1. w-InN, under biaxial strain of +3% in the (10-10) plane, other dimensions fixed: GFN1-xTB (tight binding) energy difference ΔE with respect to the unstrained lattice 16.15 meV/atom, average in-plane stress (σ<sub>xx</sub> + σ<sub>yy</sub>)/2 (tensile > 0) 4.632 GPa
2. bayerite H<sub>3</sub>AlO<sub>3</sub> (#14), -1% biaxial strain parallel to (100): PBE+D3(BJ) energy difference ΔE with respect to the unstrained lattice 1.348 meV/atom, average in-plane stress (σ<sub>xx</sub> + σ<sub>yy</sub>)/2 (tensile > 0) -2.332 GPa
3. orthorhombic CuBiSCl<sub>2</sub> (#63), uniaxial [100] strain of -2%: PET-OMat-S+D3(BJ) (machine-learned potential) energy difference ΔE with respect to the unstrained lattice 1.128 meV/atom, longitudinal stress in uniaxial tension (+) or compression (−) -0.828 GPa
4. orthorhombic BiInO<sub>3</sub> (bismuth indium oxide) (#62), +1% biaxial strain parallel to (001): PBE energy difference ΔE with respect to the unstrained lattice 1.594 meV/atom, average in-plane stress (σ<sub>xx</sub> + σ<sub>yy</sub>)/2 (tensile > 0) 1.999 GPa
5. MgAl2O4 spinel (Fd-3m), -0.5% biaxial strain in the (001) plane: rigid-ion Morse (force field) energy difference ΔE with respect to the unstrained lattice 0.297 meV/atom, average in-plane stress (σ<sub>xx</sub> + σ<sub>yy</sub>)/2 (tensile > 0) -1.033 GPa
6. hexagonal ZrWC<sub>2</sub> (zirconium tungsten carbide) (#187), -1.2% biaxial strain parallel to (0001): SevenNet-l3i5 (machine-learned potential) energy difference ΔE with respect to the unstrained lattice 5.760 meV/atom, average in-plane stress (σ<sub>xx</sub> + σ<sub>yy</sub>)/2 (tensile > 0) -6.509 GPa
7. tetragonal Sr<sub>3</sub>NbTi<sub>2</sub>O<sub>9</sub> (strontium niobium titanium oxide) (#123), -4.5% biaxial strain parallel to (001): PBE energy difference ΔE with respect to the unstrained lattice 67.93 meV/atom, average in-plane stress (σ<sub>xx</sub> + σ<sub>yy</sub>)/2 (tensile > 0) -20.84 GPa
8. cubic K<sub>2</sub>SnCl<sub>6</sub> (potassium tin chloride) (#225), uniaxial [110] strain of -1.2%: LDA energy difference ΔE with respect to the unstrained lattice 0.534 meV/atom, longitudinal stress in uniaxial tension (+) or compression (−) -0.412 GPa
9. tetragonal Li<sub>6</sub>SiWTe<sub>8</sub> (#111), +0.8% biaxial strain parallel to (001): r2SCAN+rVV10 energy difference ΔE with respect to the unstrained lattice 0.264 meV/atom, average in-plane stress (σ<sub>xx</sub> + σ<sub>yy</sub>)/2 (tensile > 0) 0.147 GPa
10. tetragonal Ba<sub>2</sub>CaWO<sub>6</sub> (barium calcium tungsten oxide) (#87), under biaxial strain of +2.4% in the (110) plane, other dimensions fixed: PBEsol energy difference ΔE with respect to the unstrained lattice 13.95 meV/atom, average in-plane stress (σ<sub>xx</sub> + σ<sub>yy</sub>)/2 (tensile > 0) 6.319 GPa
11. triclinic NaMnO<sub>2</sub> (sodium manganese oxide) (#2), uniaxial [001] strain of +0.5%: PBE+U (remark: doubtful: it includes the strain energy of another functional's geometry) energy difference ΔE with respect to the unstrained lattice -0.226 meV/atom
12. trigonal TaNb<sub>3</sub>S<sub>4</sub>Se<sub>4</sub> (#156), under biaxial strain of +3.6% in the (0001) plane, other dimensions fixed: PBE+D3(BJ) energy difference ΔE with respect to the unstrained lattice 33.14 meV/atom, average in-plane stress (σ<sub>xx</sub> + σ<sub>yy</sub>)/2 (tensile > 0) 6.995 GPa